Q: What does r²SCAN+rVV10 give for Br4Pb (P-1)?
A: The magnetic moment per atom is 0.0 Bohr magnetons per atom.

Task: estimate the r²SCAN result for a crystal of SnO with thallium doping of 10^18.5 per cm³, thermally annealed at 250 °C following 300 °C growth at anion share 1 under hydrogen at 10^−2 bar (remark: hydrogen from H2 or its compound with the anion, whichever gives it the lower chemical potential; an upper limit).
Answer: log10(compensating charge concentration [cm^-3]) 12

Task: estimate the r²SCAN+rVV10 result for F2Mn2O (P-3m1).
Answer: ρ 4.75 g/cm^3, energy above the lowest-energy combination of other phases 72 meV/atom and atomization energy per atom 4.75 eV per atom

Task: estimate the r2SCAN result for Al4Pr3Si6 (P-3m1) (remark: 4f moments left out).
Answer: magnetic moment per atom 0.0 Bohr magnetons per atom

Q: What does r2SCAN give for F6NaPa (P42/m)?
A: The E_f is -3.8 eV per atom.

Task: estimate the LDA result for HfN/(AlN)_7/GaN (ε = +0%, In in channel layer no. 3) (remark: planes in order from the GaN).
Answer: sheet carrier concentration 41.2 10¹²/cm², average ΦB 1.28 eV, buckling height of the least buckled nitride plane 0.54 Å, 2DEG depth z_2DEG 5.32 Å and subband spacing 1.02 eV

Task: estimate the PBE result for the Os(0001)-supported Rh3In overlayer (applied strain −2%, 150 °C, 10000 Pa).
Answer: E_exch with layer 2 (minimum) 1.06 eV, activation energy of the reaction between O and H atoms 0.98 eV and common logarithm of the cleaning duration in seconds -2.64

Task: estimate the ΔSCF with PBEsol result for {Y7Ca5}[Al4Hf4](Al11Si1)O48:Ce.
Answer: emission transition energy 2.569 eV